PBE0-D3(BJ)//ωB97X-D3(BJ) gives gaseous MoPhCl5 (name: pentachloro(phenyl)molybdenum) (remark: not checked against measurements) a VIE of 8.99 eV, an adiabatic IE with rearrangement upon ionization of 6.37 eV, an EA_vert of 4.00 eV, an adiabatic EA of 4.32 eV and a VDE of the anion of 4.49 eV.